Calculated properties

When Ge2P2S6 (Pc) is calculated with r2SCAN+rVV10, the bulk elastic modulus is 18 GPa.

When F4MgO8V4 (P1, triclinic) is calculated with r2SCAN+U, the bulk elastic modulus is 56 GPa.